Simulation summary

crystal, symmetry, case, functional, IP [eV]
B2NAs, "C2, No. 5", "two-dimensional (2D) nanosheet, 1L nanosheet", rev-vdW-DF2, 5.33
WSb2S(110) slab, "C2/m, No. 12", 6.3 Å thin film, r²SCAN+SOC, 4.59
Li2SrGeS4(100) slab, "I-42m, No. 121", 13.0 Å thin film, DFT-HSE06, 7.17
BiGaO3(001) slab, "Pcca, No. 54", 14.9 Å thin film, DFT-PBEsol, 4.90
HgF2, Fm-3m, "(110) surface, 9.8 Å film", DFT-r2SCAN, 7.59
BeGeN2(010) slab, "Pna2_1, No. 33", 11.8 Å thin film, vdW-DF2, 6.47
RbNaCdO2, -, "thin film exposing the (001) face, thickness ≈ 7 Å, indices referred to the ordered cell, Cs substituted for the outermost Rb", DFT-HSE06, 4.19
Y2Ge3N4O3(100) slab, "P-42_1m, No. 113", 3.9 Å thin film, HSEsol, 5.31